Simulation summary

With ωB97M-V//ωB97X-D3(BJ), we obtain for the TiCl(NH2)⁻ + Cl dissociation channel of electron attachment to an isolated TiCl2(NH2) molecule (remark: not checked against measurements) a 0 K thermochemical limit for the reaction of 3.90 eV. Calculations on gaseous Ga2(mmp)2(Me)4 in the saturated vapor over solid Ga2(mmp)2(Me)4 (molecular crystal, sp. gr. P21/c, Z(primitive) = 2, assumed isotypic with the In analogue) with r2SCAN+rVV10//rev-vdW-DF2 (remark: the same calculation in rev-vdW-DF2 missed its lab check on differences between like compounds; melting and decomposition are ignored) yield a mole fraction at the temperature giving a vapor pressure of 1 Torr of 1. Calculations on gaseous Zr(OH)3 (name: trihydroxozirconium) with CCSD(T)//ωB97X-D3(BJ) (remark: not checked against measurements) yield a first vertical ionization energy of 6.56 eV, an adiabatic IE of 6.40 eV, a vertical EA of 0.29 eV, an adiabatic electron affinity of 0.38 eV and an anion vertical electron detachment energy (VEDE) of 0.89 eV. With PBEsol, we obtain for a random distribution of palladium vacancies in palladium silicide in P-62m (9% of Pd sites, equivalent to 5.8 per 100 total lattice sites) (remark: a cell changed shape, which a film might not allow) a closest Si···Si contact of 2.86 Å, a smallest separation between any silicon atom and its nearest palladium neighbour of 2.32 Å and a closest Pd···Pd contact of 2.72 Å. Calculations on the reaction Si-O + H2O → Si-OH + H-O of one molecule with one Si-O bond in porous carbon-doped oxide (SiCOH) with a methyl-to-silicon ratio of 2:3 (Si27C18O45H54 supercell) (one site selected for low final-state energy, d(Si–O) = 1.63 Å, ∠Si–O–Si = 160°, attacked Si with 3 O and 1 C neighbors, leaving O with 2 Si) with PBE0-D3(BJ) on r2SCAN+rVV10 geometries (remark: the glass is a bond-switching model) yield a computed band gap E_g at Γ of the pristine host (no molecule present) of 7.82 eV, a computed reactant-state energy gap of the cell at the Gamma point (molecule alongside) of 7.84 eV, a computed transition-state band gap at Γ of 7.29 eV and a computed HOMO–LUMO gap of the product cell at Γ of 7.78 eV. With r2SCAN, we obtain for cubic SiC (3C, F-43m) with 3.7% of the silicon atoms replaced by boron (1.8×10²¹ cm⁻³) (periodic dopant array, charge state q = 0, cell fixed to the undoped r2SCAN lattice, local symmetry -43m) (remark: not checked against measurements) a mean B nearest-neighbour bond length of 1.776 Å, an off-site displacement of the boron atom of 0.00 Å and an average first-nearest-neighbor (1NN) distance at the host site prior to substitution of 1.887 Å. Calculations on an O atom (bonded to 2 In and 1 Ga; 2.37 Å from the defect) at interstitial H (charge -1; as H on metal; nearest metals Ga at 1.6 Å, In at 1.9 Å, Ga at 2.7 Å, In at 2.9 Å and Ga at 3.0 Å) in amorphous indium-gallium oxide (1:1 In:Ga) with r2SCAN (remark: not checked against measurements; a learned potential made the glass; usually not the lowest form at this charge; without the cell's charged background, about 0.2 eV higher per unit of positive charge; with the core hole its sign may differ) yield an initial-state contribution to the O 1s binding energy shift from the average over O atoms in the defect-free film of -0.04 eV and an initial-state contribution to the O 1s binding energy shift, referenced to the same atom with no defect present of -0.18 eV. With DD-r2SCAN, we obtain for Al on C's site in C in Fd-3m (in its lowest form at each charge) a diagonal component of the isotropic elastic dipole tensor, P_11 = P_22 = P_33 (charge state -1, E_F at VBM, positive for lattice expansion) of 29.9 eV. Calculations on the gas-phase reaction SiHCl3 → SiCl2 + HCl with CCSD(T)//PBE0-D3(BJ) yield a ΔH_rxn at 298 K of 228.9 kJ/mol. Calculations on rutile TiO2 with 2 Ga for Ti and 1 O vacancy in 8 formula units (lowest arrangement found, (001) film at +2% biaxial strain, space group P1, the ideal rutile cell's axes a ≤ b, single domain at 0 K and fixed strain) with PBEsol (remark: the same calculation in r2SCAN+rVV10 missed its lab check; the cell is polar, so this may be a frozen ferroelectric's response; r2SCAN+rVV10 missed a lab check of how strain shifts anatase's soft mode; undoped rutile TiO2 comes out much too soft) yield a field-induced polarization perpendicular to the film at 1 MV/cm, for the softer field polarity of 4.83 μC/cm² and an energy stored per unit volume at a through-thickness field of 1 MV/cm of the softer polarity of 2.42 J/cm³. Calculations on a Zn atom (bonded to 3 O; 3.60 Å from the defect) at an O vacancy (charge 0; the missing O was bonded to 3 In; nearest metals In at 1.8 Å, In at 1.9 Å, In at 2.3 Å, Ga at 3.2 Å and Zn at 3.6 Å) in reduced-density amorphous InGaZnO4 (ρ = 4.75 g cm⁻³) with HSE06 on r2SCAN geometries (remark: such values missed their lab check; a learned potential made the glass) yield a C_Q (e²qQ/h) of ⁶⁷Zn of 52.0 MHz. Calculations on the isolated neutral Rb–Rb diatomic system (pair energy minus the sum of the isolated-atom energies, lowest state found) with scalar-relativistic LDA (remark: not checked against measurements) yield an interatomic potential at 1.3 Å of 69.23 eV, an interatomic potential at 1.4 Å of 49.24 eV, an interatomic potential at 1.5 Å of 35.31 eV, an interatomic potential at 1.6 Å of 25.44 eV, an interatomic potential at 1.8 Å of 13.21 eV and an interatomic potential at 2 Å of 6.787 eV. Calculations on the band of the scissor of CH2 bonded to C and N (mixed with the antisymmetric deformation of CH3 bonded to C; antisymmetric deformation of CH3 bonded to N; 3 modes per cell) at the reacting site after the step N-H* + Hf(NEtMe)4 → N-Hf(NEtMe)3* + HNEtMe on AlN(10-10) surface with each top-layer Al capped by one NH2 and each top-layer N by one H (A_cell = 0.9 nm²) with r2SCAN+rVV10 (remark: noisy force constants; the product may have lower forms) yield an ω_harm (intensity-weighted mean) of 1475 cm^-1 and a harmonic wavenumber ν̃ of the deuterated analogue (D instead of H) of 1059 cm^-1. With transition-state theory on r2SCAN+rVV10 with RPBE's prefactor, we obtain for an isolated Ru adatom on Co(0001) with 25% Mo in the top layer (remark: not checked against measurements; functionals disagree on its spin; the added element's arrangement is assumed) an adatom hop rate per path along the easy diffusion direction at 25 °C of 1.1e+08 s⁻¹, an adatom hop rate per path along the easy diffusion direction at 100 °C of 8.1e+08 s⁻¹, an adatom hop rate per path along the easy diffusion direction at 250 °C of 8.3e+09 s⁻¹ and an adatom hop rate per path along the easy diffusion direction at 400 °C of 3e+10 s⁻¹. Calculations on a peroxide defect formed by hole self-trapping (charge state +2) in amorphous In-Ga-Zn-O (In:Ga:Zn = 4:2:3) (within a few Å of a VBM O site (initial bond lengths: O–Zn 1.93 and 2.02 Å, O–In 2.06 Å), E_F = E_CBM, vs. pristine film) with HISS (remark: a learned potential made the glass; not checked against measurements, and a related check on crystals missed; one site in one model) yield a ΔE_f (charge +2) of 3.89 eV. Calculations on an isolated pair of neutral Kr and Zr atoms (lowest electronic state found, spin-unrestricted) with scalar-relativistic ωB97M-V (remark: unlike r2SCAN's) yield a net unpaired electron count at an internuclear distance of 0.9 Å of 2, a net unpaired electron count at an internuclear distance of 1.3 Å of 2, a net unpaired electron count at an internuclear distance of 1.4 Å of 2, a net unpaired electron count at an internuclear distance of 1.5 Å of 2, a net unpaired electron count at an internuclear distance of 1.6 Å of 2 and a net unpaired electron count at an internuclear distance of 2.2 Å of 2. Calculations on a pair of neutral Mg and Pd atoms in vacuum (lowest-energy electronic solution found, interaction potential in units of the bare nucleus–nucleus Coulomb energy) with scalar-relativistic r2SCAN (remark: not checked against measurements) yield a screening function at an interatomic distance of 0.2 Å of 0.253, a screening function at an interatomic distance of 0.25 Å of 0.194, a screening function at an interatomic distance of 0.3 Å of 0.153, a screening function at an interatomic distance of 0.35 Å of 0.124, a screening function at an interatomic distance of 0.4 Å of 0.102 and a screening function at an interatomic distance of 0.45 Å of 0.0824. Calculations on the reaction O-SiH2(NEt2)* + NH2 → O-SiH2(NEtCHMe)* + NH3 (hydrogen abstraction by a radical; following O-H* + SiH2(NEt2)2 → O-SiH2(NEt2)* + HNEt2; the grafted Si is bonded to one O of the surface) on α-cristobalite SiO2(101) with 4.9 single silanols per nm² (1.63 nm² cell) with r2SCAN+rVV10 yield a TS bond length of the new N-H bond of 1.44 Å, a saddle-point distance R(C···H) of the bond broken in the reaction of 1.22 Å and a lower limit for the imaginary reaction-coordinate frequency of the activated complex of 655 cm^-1. With r2SCAN+rVV10, we obtain for H2O adsorbed on a full inhibitor layer of hexamethyldisilazane (bound by SiMe3(NHSiMe3) → Si2C6H18N* + ½ H2; 2.0 per nm²) on clean (110) facet of W (slab cell with a surface area of 1.48 nm²) (remark: includes a rearrangement of the surface; some of the layer's molecules broke further as it was packed) a shortest distance from the molecule's O to the surface's W of 2.24 Å, a shortest distance from the molecule's H to the surface's N of 1.77 Å, a maximum adsorption-induced O–H bond stretching in the molecule of 5 % and a Bader net charge of the adsorbate of -0.04 e. With CCSD(T)//ωB97X-D3(BJ), we obtain for the electron-induced loss of a singly charged chlorine cation from gas-phase PF2Cl leaving neutral PF2 and 2 free electrons (remark: not checked against measurements) a 0 K thermochemical limit for the reaction of 16.56 eV. Calculations on gaseous BF2Cl (name: chlorodifluoroborane) with binary-encounter-Bethe (BEB) theory on Hartree-Fock orbitals with an ωB97M-V threshold (remark: not checked against measurements) yield a Maxwell-averaged electron ionisation rate coefficient ⟨σv⟩ at T_e = 2 eV of 3.4e-17 m³/s, a Maxwell-averaged electron ionisation rate coefficient ⟨σv⟩ at T_e = 3 eV of 4.4e-16 m³/s, a Maxwell-averaged electron ionisation rate coefficient ⟨σv⟩ at T_e = 5 eV of 4.2e-15 m³/s and a Maxwell-averaged electron ionisation rate coefficient ⟨σv⟩ at T_e = 10 eV of 2.9e-14 m³/s. With harmonic transition-state theory on optB88-vdW//rev-vdW-DF2, we obtain for the elementary step MoBr4* + SiCl3* → MoBr3* + SiBrCl3* on Si-terminated Mo3Si(110) (remark: the same calculation in rev-vdW-DF2 missed its lab check on barriers; an adsorbed state has a lower form, perhaps behind a barrier; a lower minimum than the products' lies just after the saddle) a log10 of the site-normalized backward rate constant in s⁻¹ at unit coverages, 300 °C of 11.1. With r2SCAN, we obtain for an O atom (bonded to 3 In and 1 Ga; to 2 In and 1 Ga without the defect; 3.00 Å from the defect) at an O vacancy holding two H (charge +2; as one H on metal and a hydroxyl; the missing O was bonded to 4 In; nearest metals In at 2.1 Å, In at 2.2 Å, In at 2.3 Å, In at 2.7 Å and In at 3.6 Å) in amorphous phase of In-Ga-Zn-O with 4:1:1 cation stoichiometry (remark: such values missed their lab check; a learned potential made the glass; includes a lasting rearrangement of the glass) a nuclear quadrupole coupling constant C_Q of ¹⁷O of 4.09 MHz and a quadrupolar asymmetry of 0.65. Calculations on the reaction WF6 → WF5* + F* at a full inhibitor layer of bis(dimethylamino)dimethylsilane (bound by SiMe2(NMe2)2 + H* → SiC4H12N* + C2H7N; 1.8 per nm²), less one molecule per cell, on a-Al2O3 with a surface OH coverage of 7.2 per nm² (slab cell with a surface area of 1.11 nm²) with r2SCAN+rVV10 (remark: one patch of a glass that a learned potential made; other bonds change too; the slab has a lower form) yield a Bader charge of the reacting Al atom at the transition state of 2.61 e, a Bader charge of the reacting O atom at the transition state of -0.99 e, a Bader charge of the reacting W atom at the transition state of 3.35 e and a Bader charge of the reacting F atom at the transition state of -0.87 e. With rev-vdW-DF2, we obtain for CH3Cl on the (211) surface of rhodium a minimum adsorbate–surface Cl–Rh distance of 2.48 Å, a largest C-H bond length inside the adsorbate of 1.10 Å and an intra-adsorbate C–Cl bond length of 1.84 Å. Calculations on wurtzite AlN with Mg on 16.7% of the cation sites and Si on 16.7% of the cation sites (stress-free, one quasi-random Al32Mg8Si8N48 cell, uniform polarization reversal through the layered hexagonal structure) with r2SCAN+rVV10 yield a mean anion shift relative to the cation sublattice of 1.177 Å and an effective charge per anion over the polarisation reversal path of -2.99 e. Calculations on an extra In atom in amorphous silicon oxycarbide with 9% C and no H (charge +1, mean over cells) with HSE06 on r2SCAN geometries (remark: not checked against measurements; the glass is a bond-switching model; a lower path may be missing) yield an E_m for migration 10 Å away from the lowest-energy site of 1.49 eV. With transition-state theory on CCSD(T)//PBE0-D3(BJ) with Lindemann falloff, we obtain for the gas-phase reaction Al(MeCp)(CH3)2 → AlH(CH3)2 + cyclo[C(CH2)CHCHCHCH] (remark: the same calculation in ωB97M-V missed its lab check on main-group rates; the saddle lies below the separated products; a bond opens before this saddle, over an unknown barrier) a log10 of the upper-bound first-order rate constant (s⁻¹) at 300 °C under 100 Pa of N2 of -3.9. Calculations on iron-doped HfO2 in the polar Pca2_1 phase, Fe on 18.8% of cation sites with compensating V_O on 4.69% of O sites (fully relaxed, single Hf26Fe6O61 SQS) with HSE06 (remark: not checked against measurements) yield a cell length a of 5.209 Å, a lattice constant b of 5.016 Å and a unit-cell dimension along the c axis of 5.048 Å. With rev-vdW-DF2, we obtain for one F atom filling a single Zr vacancy 4.6 Å beneath the Si-terminated (021) facet of ZrSi2 (axes c < a < b, F relaxes off the site) (remark: this method missed its lab check on pure metals) a substitution energy of F for Zr (F referenced to gas-phase HF minus ½ H2, Zr to solid Zr) of 4.52 eV. Calculations on the reaction Mo(N(CH3)2)4(NH)* → Mo(N(CH3)2)3(NH)* + N(CH3)2* on Mo/N-terminated β-Mo2N(001) with harmonic transition-state theory on rev-vdW-DF2 (remark: this method missed its lab check on barriers) yield a log10 k_fwd (s⁻¹) at 200 °C of 9.9, a log10 k_fwd (s⁻¹) at 300 °C of 10.4, a log10 k_fwd (s⁻¹) at 400 °C of 10.8 and a log10 of the site-normalized backward rate constant in s⁻¹ at unit coverages, 300 °C of 0.3. Calculations on the F-B pair (F_i–B_Ga) in gallium nitride (charge -1, atom: B with 1 F at 1.37 Å and 3 N at 1.63 Å, part of the defect) with r2SCAN ΔSCF (remark: such values missed their lab check, which had only other elements) yield a B 1s binding energy minus that of boron substituting for gallium in charge state 0 of -0.11 eV, an initial-state contribution to the B 1s core-level shift relative to substitutional B on the Ga site in charge state 0 of -0.54 eV and a final-state component of the B 1s CLS (vs. B_Ga with q = 0) of 0.43 eV.